crystal & symmetry & method & volume [Å³/atom] \\
\hline
Rb$_4$MgTi$_4$Te$_9$ & R3m & r2SCAN meta-GGA & 32.6 \\